| compound | case | method | remark | Eth (thermochemical, 0 K) [eV] |
|---|---|---|---|---|
| gas-phase ion-pair formation e⁻ + CoCp(C2Me2)(CO) → CoCp(CO)⁻ + MeC≡CMe⁺ + e⁻ | C2Me2: 2-butyne | PBE0-D3(BJ)//ωB97X-D3(BJ) | not checked against measurements; the double hybrid and the other functionals disagree | 9.10 |
| the gas-phase ion-pair formation e⁻ + V(SiMe3)Cl3 → V(SiMe3)Cl2⁺ (rearranged) + Cl⁻ + e⁻ | - | r²SCAN-D4//ωB97X-D3(BJ) | not checked against measurements | 6.86 |
| gas-phase dissociative ionization e⁻ + LaCl3(NMe3) → LaCl2(NMe3)⁺ + Cl + 2 e⁻ | - | ωB97M-V//ωB97X-D3(BJ) | not checked against measurements | 10.63 |
| gas-phase dissociative ionization e⁻ + LaH(OEt)2 → La(OEt)2 + H⁺ + 2 e⁻ | - | PBE0-D3(BJ)//ωB97X-D3(BJ) | not checked against measurements | 16.28 |
| the gas-phase dissociative ionization e⁻ + Y(NMe2)2(OH) → Y(NMe2)(OH) + NMe2⁺ (rearranged) + 2 e⁻ | - | r²SCAN-D4//ωB97X-D3(BJ) | not checked against measurements | 9.24 |
| Cl-loss channel forming ZrCl2(NiPr2)⁻ in DEA to gaseous ZrCl3(NiPr2) | - | PBE0-D3(BJ)//ωB97X-D3(BJ) | not checked against measurements | 4.42 |
| gas-phase dissociative electron attachment e⁻ + Nb(O)Et3 → Nb(O)Et2 + C2H5⁻ | - | ωB97M-V//ωB97X-D3(BJ) | not checked against measurements | 2.88 |
| dissociative electron capture by gaseous Cr(C2H4)(CO)4 to form the Cr(CO)4⁻ anion and neutral C2H4 | - | PBE0-D3(BJ)//ωB97X-D3(BJ) | not checked against measurements | -0.33 |
| gas-phase dissociative electron attachment e⁻ + VCpF → VCp + F⁻ | - | r²SCAN-D4//ωB97X-D3(BJ) | not checked against measurements | 3.41 |
| gas-phase dissociative ionization e⁻ + AsMe2(NHtBu) → AsMe(NHtBu)⁺ + CH3 + 2 e⁻ | - | PBE0-D3(BJ)//ωB97X-D3(BJ) | not checked against measurements | 8.86 |
| gas-phase dissociative ionization e⁻ + AlMe2(dmae) → AlMe(dmae) + CH3⁺ + 2 e⁻ | dmae: 2-dimethylaminoethoxo | CCSD(T)//ωB97X-D3(BJ) | not checked against measurements | 13.50 |
| gas-phase dissociative electron attachment e⁻ + LaEt2(OH) → LaEt2 + OH⁻ | - | r²SCAN-D4//ωB97X-D3(BJ) | not checked against measurements | 3.57 |
| the gas-phase dissociative ionization e⁻ + NbCl5(C2H4) → NbCl5⁺ + C2H4 + 2 e⁻ | - | PBE0-D3(BJ)//ωB97X-D3(BJ) | not checked against measurements | 10.30 |
| the gas-phase dissociative ionization e⁻ + SnCl3(NHMe) → SnCl2(NHMe)⁺ + Cl + 2 e⁻ | - | CCSD(T)//ωB97X-D3(BJ) | not checked against measurements | 11.40 |
| Pt(CO)2⁺ + pyridine + 2 e⁻ channel of gas-phase electron-impact ionization of Pt(CO)2(py) | py: pyridine | B2GP-PLYP-D3(BJ)//ωB97X-D3(BJ) | not checked against measurements | 9.90 |
| gas-phase ion-pair formation e⁻ + AlMe2(acac) → AlMe(acac)⁺ + CH3⁻ + e⁻ | acac: acetylacetonato | CCSD(T)//ωB97X-D3(BJ) | not checked against measurements | 8.62 |
| gas-phase ion-pair formation e⁻ + SbMe2(tBu) → SbMe(tBu)⁺ + CH3⁻ + e⁻ | - | CCSD(T)//ωB97X-D3(BJ) | not checked against measurements | 9.69 |
| gas-phase dissociative ionization e⁻ + Ta(NtBu)(NMe2) → Ta(NtBu) + NMe2⁺ (rearranged) + 2 e⁻ | - | ωB97M-V//ωB97X-D3(BJ) | not checked against measurements | 9.42 |
| gas-phase dissociative ionization e⁻ + Mn(OH)(Me-amd) → Mn(Me-amd) + OH⁺ + 2 e⁻ | Me-amd: N,N'-dimethylacetamidinato | PBE0-D3(BJ)//ωB97X-D3(BJ) | not checked against measurements | 17.24 |
| the gas-phase ion-pair formation e⁻ + MoCl5(SMe) → MoCl5⁻ + SMe⁺ (rearranged) + e⁻ | - | r²SCAN-D4//ωB97X-D3(BJ) | not checked against measurements | 4.93 |
| the gas-phase dissociative ionization e⁻ + Hf(OMe)4(PMe3) → Hf(OMe)3(PMe3) + OCH3⁺ (rearranged) + 2 e⁻ | - | ωB97M-V//ωB97X-D3(BJ) | not checked against measurements | 12.21 |
| the gas-phase dissociative ionization e⁻ + NiMe2(tmeda) → NiMe2 + tmeda⁺ + 2 e⁻ | tmeda: tetramethylethylenediamine | B2GP-PLYP-D3(BJ)//ωB97X-D3(BJ) | not checked against measurements; a ground state's spin is unsure | 9.29 |
| gas-phase dissociative electron attachment e⁻ + NbPhF4 → NbPhF3⁻ + F | - | B2GP-PLYP-D3(BJ)//ωB97X-D3(BJ) | not checked against measurements; a ground state's spin is unsure | 4.16 |
| the gas-phase dissociative electron attachment e⁻ + Si(GeH3)(NMe2)3 → Si(NMe2)3⁻ + GeH3 | - | r²SCAN-D4//ωB97X-D3(BJ) | not checked against measurements | 2.10 |
| the gas-phase ion-pair formation e⁻ + LaCp2(SiH3) → LaCp2⁺ + SiH3⁻ + e⁻ | - | PBE0-D3(BJ)//ωB97X-D3(BJ) | not checked against measurements | 5.83 |
| gas-phase dissociative ionization e⁻ + AsH2(SMe) → AsH2 + SMe⁺ (rearranged) + 2 e⁻ | - | PBE0-D3(BJ)//ωB97X-D3(BJ) | not checked against measurements | 10.45 |
| ion-pair process e⁻ + Mo(SiH3)F5 → [MoF5]⁻ + [SiH3]⁺ + e⁻ (gas phase) | - | CCSD(T)//ωB97X-D3(BJ) | not checked against measurements; some of this molecule's thresholds have a large triples correction | 5.73 |
| gas-phase dissociative electron attachment e⁻ + SiMe3(hfac) → SiMe3 + hfac⁻ | hfac: hexafluoroacetylacetonato | B2GP-PLYP-D3(BJ)//ωB97X-D3(BJ) | not checked against measurements | 0.58 |
| gas-phase ion-pair formation e⁻ + WCl5(NMe3) → WCl4(NMe3)⁺ + Cl⁻ + e⁻ | - | r²SCAN-D4//ωB97X-D3(BJ) | not checked against measurements | 6.36 |
| gas-phase dissociative electron attachment e⁻ + NiF(iPr-amd) → NiF + iPr-amd⁻ | iPr-amd: N,N'-diisopropylacetamidinato | ωB97M-V//ωB97X-D3(BJ) | not checked against measurements | 1.95 |
| gas-phase dissociative ionization e⁻ + 4-MeOC6H4NH2 → C7H8NO⁺ (SMILES COc1ccc([NH])cc1) + H + 2 e⁻ | parent molecule: 4-methoxyaniline | CCSD(T)//ωB97X-D3(BJ) | - | 10.72 |
| gas-phase dissociative ionization e⁻ + BMe2(SiMe3) → BMe(SiMe3) + CH3⁺ + 2 e⁻ | - | CCSD(T)//ωB97X-D3(BJ) | not checked against measurements | 14.02 |